Computed values

We ran GFN1-xTB (tight binding) on Mo3S3Se2Te (P3m1) (remark: doubtful: it relaxed to a cell whose proportions differ from the given one's by over 8%) and found that its orientationally averaged effective hole mass (harmonic average) is 0.894 m0, its shear modulus (VRH average) is 32.62 GPa, its polycrystalline Young's modulus (Hill) is 81.54 GPa, its elastic modulus C11 is 143.0 GPa and its elastic modulus C12 is 21.80 GPa. We ran PBEsol on Ga3In2As2Sb3 (R3m, rhombohedral) and found that its volume is 28.5 Å³ per atom. We ran HSE06 on Al2MnV (P4/mmm, tetragonal) (-3% biaxial strain in the (001) plane) and found that its net magnetic moment μ is 0.86 Bohr magnetons per atom. When GaHgIr2 (Fm-3m, cubic) is calculated with PET-MAD-S 1.6 (machine-learned potential), the formation energy per atom is 0.17 eV per atom. We ran HSE06 on CoPt3Ni2Si3 (Imm2) (+1% uniaxial strain along [001]) and found that its calculated VBM–CBM gap is 0.00 eV. We ran SevenNet-0 (machine-learned potential) on Co3VSe6 (R-3, rhombohedral) (remark: without LO-TO splitting) and found that its highest-frequency Γ mode without LO–TO splitting is 220 1/cm. We ran LAK on K2CAs2 (C2/m, monoclinic) and found that its formation energy per atom is -0.12 eV per atom. We ran TASK on SO3 (P21/c) (+3% biaxial strain in the (001) plane) and found that its median optical excitation energy is 12.65 eV.